Computed values

crystal	case	theory	remark	transition level above valence band of 4H-SiC (+1/0) [eV]	transition level above valence band of 4H-SiC (0/-1) [eV]
B on C's site near the interface of SiO2 on 4H-SiC(11-20)	2.2 Å into the 4H-SiC from interface 1	HISS	one site in one model; a metastable level in HSE06; includes a wider rearrangement of the stack; the same calculation in HSE06 missed its lab check	1.39	1.40